formula	symmetry	system	functional	remark	average DOS within approximately ±0.4 eV of the Fermi level [states/eV per atom]
La<sub>2</sub>Au<sub>3</sub>GaAl<sub>4</sub>	C222	Lu replacing La, 1 out of 6	DFT-PBEsol	-	0.436
La<sub>2</sub>Rh<sub>4</sub>Ge<sub>3</sub>Si	P-4m2	-	WC	-	0.623
TiSi<sub>3</sub>TaC<sub>5</sub>	P3m1	Zr replacing Ta, 1 out of 4	r2SCAN+SOC	-	0.192
Nb<sub>4</sub>Cr<sub>4</sub>Sn	Imm2	-	vdW-DF3-opt1	-	0.912
Mg7In4Sn	P-3m1	neutral In vacancy (site 1 of 2), 48-atom cell	HSEsol	-	0.320
Ba3SnN	Pm-3m	Ge substituting for Sn, 1 in 8	v2-sregTM	-	1.214
SrCaGa<sub>4</sub>	F-43m	-	PBEsol+D3(BJ)	doubtful	0.547
TaB	P2<sub>1</sub>/m	-	DFT (LDA)	-	0.219
Ni<sub>3</sub>In<sub>7</sub>	Im-3m	Mg replacing In (4-fold site), 1 out of 28	DFT-HSE06	-	0.234
Sr2AgCu3As4	C222	-	DFT-r2SCAN	-	0.329
Zr2BTe	P63/mmc	Br substituting for Te, 12.5% Br	DFT-PBEsol	-	0.440
Cu<sub>3</sub>ZnAl<sub>2</sub>	Imma	neutral missing Cu atom (14-fold site), 24 atoms/cell	DFT-PBEsol	-	0.200
TaMoN	P4/nmm	V substituting for Ta, 1 in 8	DFT-r2SCAN	-	0.295
MgNiN	P4<sub>2</sub>/mmc	-	OFR2	-	0.603
YbOs2	P63/mmc	Sr substituting for Yb, 1 in 12	DFT-HSE06	doubtful: the cell isn't fully relaxed	0.885
Ba<sub>4</sub>Ag<sub>3</sub>Ga	Pmm2	neutral missing Ba atom (next to 6 Ag and 1 Ga), 32 atoms/cell	HISS	-	0.624
La<sub>2</sub>Cu<sub>3</sub>GaGe<sub>4</sub>	P-4m2	-	r2SCAN+D3(BJ)	-	0.245
MgTiGa2	P4/mmm	Sn substituting for Mg, 1 in 8	DFT-HSE06	-	0.332
ScTi2Ru3	P4/mmm	Pt substituting for Ru (next to 6 Ru and 8 Ti), 1 in 12	DFT-r2SCAN	-	0.281
Mg<sub>3</sub>Ag<sub>2</sub>Al<sub>7</sub>	R-3m	Ge replacing Al (7-fold site), 1 out of 28	DFT-HSE06	doubtful	0.279
NbPt6In	P4/mmm	Ti substituting for Nb, 1 in 4	DFT-PBEsol	-	0.388
Au<sub>5</sub>In<sub>6</sub>Sb<sub>4</sub>	P1	Pb replacing In (site 5 of 6), 1 out of 12	r2SCAN-L	-	0.378
B2 MoW	Pm-3m	Pb substituting for Mo, 25% Pb	rSCAN	-	0.840
La3AuGa3Ge2	P31m	Hg substituting for Au, 1 in 6	DFT-r2SCAN	-	0.456